| Compound | Space group | Functional | Remark | Energy of mixing from In4SbTe3 and Al4SbTe3 in the I4/mmm structure [meV/atom] |
|---|---|---|---|---|
| In2Al2SbTe3 | Imm2 | PET-MAD-S 1.6 (machine-learned potential) | doubtful: the cell and its end members may not have kept one structure | 25.32 |